Computed values

## A-type yttrium sesquioxide [P-3m1], +2.4% isotropic strain within the (0001) plane
DFT-r2SCAN results
unit-cell edge length a: 3.743 angstrom
lattice parameter c: 5.690 angstrom
theoretical density: 5.431 g/cm^3
mean nearest-neighbour distance: 2.305 angstrom
shortest center-to-vertex distance in the Y coordination polyhedron: 2.235 angstrom
maximum distance from Y to its first-shell neighbors: 2.585 angstrom
experimental value: unstrained Y2O3 (phase not stated): density 5.061 g/cm³ (single crystal, 108 K)